Calculated properties

(111)-oriented rock-salt MgO/BeO superlattice, 4:2 cation layers per repeat, no external stress by r2SCAN+rVV10 (remark: not checked against measurements; the rock-salt cell is partly reconstructed) => formation energy from 0.667 MgO (rock salt) + 0.333 BeO (wurtzite) 241.1 meV per formula unit